Crystal  Space group  Theory  mh* (harmonic average over directions) [m₀]
NaSScTe  #9  WC  0.537
BaGaOP  #156  PBEsol+D3  0.239